Ga2Zn2Pt2Al (No. 166) by r2SCAN => formation energy -0.45 eV/atom
Zr2As (No. 129) by optB86b-vdW => formation energy -0.91 eV/atom
ordered Sc0.4Ga0.2Al0.4N (No. 119) by r2SCAN => formation energy -1.42 eV/atom
AuPdZr4 (No. 65) by SevenNet-l3i5 (machine-learned potential) => formation energy -0.43 eV/atom
Bi3AgO6 (No. 10) by LDA => formation energy -0.98 eV/atom
Te2AsPSe (No. 12) by PET-OMAD-S+D3(BJ) (machine-learned potential) => formation energy 0.00 eV/atom
Al3PtTa2 (No. 166) by rVV10 => formation energy -0.58 eV/atom
CaTiCu2Ge (I-4m2) by r2SCAN => formation energy -0.24 eV/atom
CuFrS (No. 63) by r2SCAN => formation energy -0.88 eV/atom
Zr2B (R3m) by SCAN (remark: doubtful: it includes the strain energy of another functional's geometry) => formation energy -0.49 eV/atom
ordered LaSe1.5S0.5 (No. 44) by PBEsol => formation energy -1.71 eV/atom
NbHf2N3 (No. 71) by RPA@r2SCAN => formation energy -1.57 eV/atom